{"formula": "rhombohedral Sb2Se2Te", "sg": "R3m", "case": "nanosheet, 1L", "xc": "PBE+D3", "remark": "doubtful: it includes the strain energy of another functional's geometry", "formation energy [eV per atom]": -0.16}
{"formula": "CdPb", "sg": "P-6m2", "case": "(11-20) surface, 10.2 Å film", "xc": "DFT-PBEsol", "mean distance to the nearest neighbour [Å]": 3.030, "distance between the film's outermost nuclei [Å]": 8.518, "shortest distance between two atoms [Å]": 2.888}
{"formula": "zincblende indium bismuthide", "case": "(110) face, 12.1 Å thick film", "xc": "DFT-PBEsol", "remark": "doubtful", "density of states within about 0.2 eV of the Fermi level [states/eV per atom]": 0.060}
{"formula": "tetragonal Ba-122", "case": "neutral vacant barium site (Vac_Ba), supercell of 25 atoms", "xc": "DFT (LDA)", "remark": "doubtful", "density of states within about 0.4 eV of the Fermi level [states/eV per atom]": 0.870}
{"formula": "rhombohedral ZnSnCTe", "sg": "R3m", "case": "(11-20) face, 5.7 Å thick film", "xc": "PET-MAD-S 1.6 (machine-learned potential)", "surface energy [J/m²]": 0.40}
{"formula": "orthorhombic ordered Hf0.5Zr0.5O2", "sg": "Cmmm", "case": "(010) face, 13.8 Å thick film", "xc": "HSE06@PBE", "electron affinity [eV]": 3.15}
{"formula": "fluorite-type CoSi2", "sg": "Fm-3m", "case": "(111) surface, 18.6 Å film", "xc": "SevenNet-l3i5 (machine-learned potential)", "surface energy [J/m²]": 1.33}
{"formula": "β-digallium triselenide", "sg": "Cc", "case": "(010) face, 12.0 Å thick film", "xc": "DFT (LDA)", "ionization energy [eV]": 5.56}